Computed values

compound	space group	system	theory	remark	result
PbAl2TiO6	C2/c	neutral H interstitial, 40-atom cell, from the pure elements	HSE06	-	E$_{f}$ 1.3 eV
Cu4ZnSn	F-43m	As substituting for Sn, 1 in 4	r2SCAN	-	a-axis lattice constant 6.895 angstrom; mean distance between the dopant and its 16 nearest neighbours 2.870 angstrom; per-atom volume change ΔV/V$_{0}$ -0.654 %
Y3ScBiTe3	Amm2	-	PBEsol	-	K$_{0}$ 67 GPa
monoclinic HgC$_{4}$N$_{2}$H$_{4}$Br$_{2}$	C2/m, no. 12	neutral V$_\text{H}$, 26-atom cell	rVV10	-	net spin magnetic moment per cell 1 Bohr magnetons; maximum site-projected spin moment 0.277 Bohr magnetons
orthorhombic ZrTiNb$_{2}$Si$_{8}$	C222, no. 21	-	revTPSS	doubtful: it includes the strain energy of another functional's geometry	E$_{mix}$ (ref. TiNbSi$_{4}$ and ZrNbSi$_{4}$, both F222) 2.685 meV per atom
hexagonal Ti$_{4}$CrAlN$_{2}$	P-6m2, no. 187	neutral Cr$_\text{Al}$, 32-atom cell	PBEsol+DMFT	-	max. long-lived d moment (PM state) 3.376 Bohr magnetons; max. d-shell μ$_{inst}$ 3.695 Bohr magnetons
triclinic FeSb$_{2}$Se$_{4}$	P-1, no. 2	Br$_\text{Se}$ (site 2 of 4), 1 in 16	PBEsol	not the ground state; doubtful: the cells may differ in a second way, such as a distortion that only some of them made, so their differences needn't come from the stated change	energy of substitution -0.5 eV
trigonal ordered In$_{0.25}$Ga$_{0.75}$As	P3m1, no. 156	neutral In$_\text{As}$ (site 2 of 4), 32-atom cell, from the pure elements	r2SCAN	doubtful	E$_{f}$ 2.0 eV
rhombohedral KMg$_{2}$Cd$_{2}$As$_{3}$	R-3m, no. 166	neutral V$_\text{K}$, 32-atom cell	PBEsol	-	calculated width of the largest electronic gap close to E$_{F}$ 0.236 eV; calculated occupied-unoccupied gap 0.000 eV
cubic KTaO$_{3}$	-	Zn$_\text{Ta}$, 1 in 8	LMBJ	-	net spin magnetic moment per cell 3 Bohr magnetons; maximum site-projected spin moment 0.368 Bohr magnetons
orthorhombic ordered HgSe$_{0.75}$Te$_{0.25}$	Pmn2$_{1}$, no. 31	neutral Se$_\text{Te}$, 32-atom cell, from the pure elements	PET-OMat-S (machine-learned potential)	-	E$_{f}$ 0.0 eV
TiPd$_{2}$Sn	-	thin (110)-oriented layer, about 9 Å thick	PBEsol	-	work function Φ 4.4 eV
triclinic GaSH	P1, no. 1	-	LDA	-	calculated width of the largest electronic gap close to E$_{F}$ 2.198 eV; calculated occupied-unoccupied gap 2.198 eV
tetragonal La$_{2}$Pt$_{4}$AlGe$_{3}$	P-4m2, no. 115	-	r2SCAN+SOC	-	electronic DOS in a window of about ±0.4 eV centered on the Fermi energy 0.521 states/eV per atom
Ba2LaNbO6	C2/m	Zn substituting for Nb, 1 in 4	r2SCAN	doubtful	net spin magnetic moment per cell 0.331 Bohr magnetons; maximum site-projected spin moment 0.052 Bohr magnetons
monoclinic Al$_{3}$GaBP$_{5}$	Cm, no. 8	-	MACE-MPA-0 (machine-learned potential)	-	polycrystalline longitudinal sound velocity 7.372 km s⁻¹; S-wave velocity of the polycrystalline material 4.005 km s⁻¹; elastic-constant Debye temperature T$_{D}$ 499.4 K